reaction SiCl(NH₂)(g) + e⁻ → Si(NH₂)(g) + Cl⁻(g)
functional: B2GP-PLYP-D3(BJ)//ωB97X-D3(BJ)
remark: not checked against measurements
Eth (thermochemical, 0 K): 0.94 eV

alpha-cristobalite SiO₂ (101) surface bearing 4.9 F per square nanometre, etch step (*O)3SiF + F(g) → (*O)2SiF2 + *O• (F• breaking the Si-O back bond, from the Si side), 1.63 nm² cell
functional: rev-vdW-DF2//r2SCAN+rVV10
remark: not checked against measurements
adsorption energy E_ads prior to reaction, with negative values for exothermic adsorption: -0.54 eV
reaction energy ΔEr from the isolated reactants to the product: -1.13 eV

bare Ir(111) surface, C atom (in C4O4W; bonded to O and W; one of 3 alike) of reacted W(CO)6 (split into C4O4W (on Ir) and 2 × CO (on Ir)), coverage 0.98 per nm²
functional: r2SCAN+rVV10
remark: other products may be lower
length of the C–O bond: 1.15 Å
length of the C–W bond: 2.01 Å
height z (z = 0 at the top heavy atom of the adsorbate-free surface): 2.9 Å

β-Si3N4(0001) with 6.0 NH2 and 6.0 NH per nm², etch step (*N)2(*NH)SiF + PF3(g) → (*N)2SiF2 + *NH(PF2) (PF3 breaking the Si-N back bond (to *NH)), 1.50 nm² cell
functional: rev-vdW-DF2//r2SCAN+rVV10
remark: not checked against measurements
reaction energy ΔEr from the isolated reactants to the product: 2.71 eV

4H-SiC (P63mc), Mg on Si's site next to a vacancy of C, 4H polytype, charge +1, spin 1/2, on the hexagonal site of Si and the quasi-cubic site of C, about C1 symmetry, nucleus: C with 3 Si at 1.82 to 1.84 Å and 1 Mg at 2.09 Å, 3.39 Å from the atom with the most spin
functional: r2SCAN on HSE06 geometries
remark: in a test radical the isotropic part was over 25% off the all-electron value
A_iso(¹³C): 13.6 MHz
axial component b of the carbon-13 hyperfine tensor (A∥ = a + 2b): 7.09 MHz

zinc-blende SiGe, Ta interstitial migration, an ordered alloy, path: the lowest for long-range travel, charge 0
functional: DFT (r2SCAN)
remark: a change of spin could lower the barrier; a doubtful electronic state; not checked against measurements
diffusion barrier at -1.5% volume change under isotropic (hydrostatic) strain: 2.283 eV
diffusion barrier at +1.5% volume change under isotropic (hydrostatic) strain: 2.042 eV
lowest migration barrier over all orientations under +2% biaxial strain in the (001) plane: 1.873 eV
minimum hopping barrier among orientations at ε = -1% under uniaxial stress σ ∥ [110]: 2.195 eV
minimum hopping barrier among orientations at ε = +1% under uniaxial stress σ ∥ [110]: 2.098 eV

first transition state in the aqueous cleavage of the Ge-O bond of Ge(OH)3-OH by F⁻, 3 further explicit waters, etchant at 1 mol/L, associative path; at this point: Ge-F forms
functional: ωB97M-V/SMD//B3LYP-D4
Ge-O WBO (bond to leaving group): 0.73
net atomic charge of the germanium centre from intrinsic atomic orbitals: 1.75 e
IAO charge on the leaving O: -0.90 e
Wiberg bond order of the Ge–F bond being formed: 0.12

CH₂C(O)CHC(O)CHO/Cu(111) adsorption system
functional: RPBE//rev-vdW-DF2
remark: the same calculation in rev-vdW-DF2 missed its lab check; some starts fell apart, so it may be short-lived
formation energy w.r.t. CH₄(g) + H₂O(g) + H₂(g): 10.27 eV

phosphosilicate glass with one P to eight Si (modelled as Si32P4O74), reaction P-O + H2O → P-OH + H-O of one molecule with one P-O bond, at one 1.54 Å bond picked as typical, with the attacked P bonded to 4 O, and the leaving O to 1 P and 1 Si at an angle of 157° to the bond
functional: r2SCAN on r2SCAN+rVV10 geometries
remark: the same calculation in r2SCAN+rVV10 missed its lab check on reaction energies; the glass is a bond-switching model
ΔE_rxn (vs. free molecule + empty glass, negative = favourable): 0.70 eV

amorphous In-Ga-Zn-O (In:Ga:Zn = 1:2:1), Ga atom (bonded to 4 O; 3.60 Å from the defect) at interstitial H (charge -1; as H on metal; nearest metals Zn at 1.6 Å, In at 2.2 Å, Ga at 2.2 Å, Ga at 3.3 Å and Zn at 3.6 Å)
functional: HSE06 on r2SCAN geometries
remark: such values missed their lab check; a learned potential made the glass; usually not the lowest form at this charge; includes a lasting rearrangement of the glass
nuclear quadrupole coupling constant C_Q of ⁷¹Ga: -18.6 MHz

gaseous TaMe3, name: trimethyltantalum
functional: ωB97M-V//ωB97X-D3(BJ)
remark: not checked against measurements; a ground state's spin is unsure; spin-contaminated
vertical IP: 6.45 eV
adiabatic IE: 6.21 eV
vertical electron affinity: 0.00 eV
adiabatic electron affinity: 0.22 eV

polar Pca2₁ Hf₀.₅Zr₀.₅O₂ with anion-site N at 3.12% and charge-compensating O vacancies at 1.56% of the O sites, (001) film at +2% biaxial strain, one quasi-random Hf16Zr16O61N2 cell
functional: HSE06 on r2SCAN+rVV10 geometries
remark: not checked against measurements
computed Eg (counting any defect levels): 4.4 eV

SiHCl₂* on Si-terminated Mo₅Si₃(110)
functional: rev-vdW-DF2
remark: this method missed its lab check
formation energy w.r.t. HCl(g) + SiH₄(g) + H₂(g): -3.19 eV

atomic F adsorbed on a free monolayer of WS₂, coverage 0.72 per nm²
functional: HSE06-D3//r2SCAN+rVV10
remark: not checked against measurements
E_slab+ads − E_slab − E_ads,free: -1.05 eV
adsorption energy E_ads, with ½ E(F₂) as the adsorbate reference: -0.28 eV

pair of neutral Sr and Pt atoms in vacuum, lowest electronic state found, classical scattering by the repulsive part of the potential, by centre-of-mass energy
functional: scalar-relativistic LDA
remark: not checked against measurements
momentum-transfer cross section at 100 eV: 4.93 Å²
momentum-transfer cross section at 300 eV: 3.29 Å²
momentum-transfer cross section at 1000 eV: 1.93 Å²
momentum-transfer cross section at 3000 eV: 1.06 Å²

5-layer stack of BN in Ab Bc Ca Bc Cb stacking, sites lettered from the bottom, anions in capitals
functional: r2SCAN+rVV10
remark: not checked against measurements
areal binding energy per interlayer interface: 21.49 meV Å⁻²
electrostatic potential difference (vacuum above minus vacuum below): 119.4 mV
vertical electric polarisation P_2D (upwards taken as positive): 1.057 pC/m

gaseous Ru(CO)4(SMe2)⁺, doublet, cation of: tetracarbonyl(dimethyl sulfide)ruthenium
functional: ωB97X-D3(BJ)
length of the shortest bond between central Ru and ligand C: 1.951 Å
maximum Ru–C distance (central atom to ligand): 1.991 Å
Ru-S internuclear distance: 2.407 Å
minimum C-Ru-C angle: 90 degrees
maximum bond angle θ(C-Ru-C): 169 degrees
θ_min(C–Ru–S): 87 degrees

a free-standing (0001) film of 8 cation layers cut from α (corundum, R-3c) Al2O3, indexed on a 4.8 × 4.8 × 13.0 Å cell, with 1 HF taken up on each face per 20 Å² cell
functional: r2SCAN+rVV10
remark: not checked against measurements
out-of-plane distance between metal-ion layers 1 and 2, numbered from each free surface and averaged over the two: 1.986 Å
out-of-plane distance between metal-ion layers 2 and 3, numbered from each free surface and averaged over the two: 2.212 Å
out-of-plane distance between metal-ion layers 3 and 4, numbered from each free surface and averaged over the two: 2.157 Å
out-of-plane distance between metal-ion layers 4 and 5, numbered from each free surface and averaged over the two: 2.156 Å

HfO₂/SiO₂/strained-Si₀.₇₅Ge₀.₂₅(001) stack (Si in-plane lattice parameter), O atom (bonded to 3 Hf at 1.97 to 2.27 Å; 3.6 Å into the amorphous HfO2 from the SiO2/HfO2 interface nearest the channel's lower face) in a stack
functional: hybrid DFT (HSE06)
remark: one small model of the interface; the alloy is an ordered stand-in
IAO-derived net atomic charge q(O) in the ground state: -0.74 e

F_O defect in amorphous InGaZnO₄, at an O site originally bonded to Ga at 1.82 Å, In at 2.10 Å, In at 2.11 Å
functional: HISS
remark: a learned potential made the glass; not checked against measurements; one site in one model; includes a lasting rearrangement of the glass
(+/-) charge transition level below the CBM: -0.65 eV

CH₃NH(a) → CH₃(a) + NH(a) at the Si-terminated NiSi₂(111) surface
functional: rev-vdW-DF2
r(C···N) of the scissile bond in the transition structure: 2.18 Å
imaginary frequency of the transition state (magnitude, rigid slab): 493 cm^-1
net atomic Bader charges summed over the adsorbate in the transition state: -0.94 e
ΔZPE‡ (forward): -0.11 eV

dysprosium sesquioxide (Dy₂O₃) (Ia-3), substitutional N impurity at the O site (N_O)
functional: DD-RSH-CAM
remark: the host's gap may be too wide; this method missed its lab check; 4f levels left out
(3+/2+) charge transition level above the VBM: 2.14 eV
(3+/2+) charge transition level below the CBM: 4.60 eV
(2+/0) charge transition level above the VBM: 2.67 eV
(2+/0) charge transition level below the CBM: 4.06 eV
acceptor ionization energy (0/-): 3.49 eV
(0/-) charge transition level below the CBM: 3.24 eV

Al3Sc, A step (close-packed, with a square microfacet) on the (111) surface, L12 structure, unreconstructed, one layer high, from the vicinal (223) surface with terraces 11.6 Å wide, lowest-energy edge termination in PBEsol at midway chemical potentials, whose least coordinated atom is Sc with 7 neighbours, with 0.33 more Sc atoms per period than the crystal and its terraces would have
functional: LDA on rescaled PBEsol geometries
remark: such dipoles came out smaller than the few measured ones
dipole moment per step-edge period μ_step (positive for a work function decrease): 0.514 D

amorphous In-Ga-Zn oxide (In:Ga:Zn = 3:1:1), O atom (bonded to 2 In and 1 Ga; 3.62 Å from the defect) at an O vacancy holding one H (charge -1; as H on metal; the missing O was bonded to 2 In and 1 Zn; nearest metals In at 1.6 Å, In at 2.1 Å, In at 2.2 Å, Zn at 2.6 Å and Zn at 3.1 Å)
functional: HSE06 on r2SCAN geometries
remark: such values missed their lab check; a learned potential made the glass; it may ionize in a larger cell; metals trap two of the electrons, and in HSE06 such forms are almost never as stable as charge +1
¹⁷O quadrupolar coupling constant C_Q: 4.49 MHz